{"formula": "Mn at the Cu(111)/α-Al2O3(0001) coincidence interface with O-terminated α-Al2O3", "case": "site of lowest segregation energy, one solute atom per 0.72 nm², near-coincidence match of 13:4 surface cells, in-plane rotation 13.9°, misfit accommodated by straining Al2O3 -4.2% and -4.2%", "xc": "DFT-r2SCAN", "remark": "an idealized interface, with no sites tried inside the Al2O3; a lower, rearranged form isn't counted; the host has moments that may be an artifact", "r_min(Mn–O) measured from the solute [Å]": 1.87, "r_min(Mn–Cu) measured from the solute [Å]": 2.48, "q_Bader of the Mn solute [e]": 1.31, "Hirshfeld magnetic moment on the Mn solute atom [Bohr magnetons]": 3.53, "Mn solute Voronoi volume [Å³]": 10.5}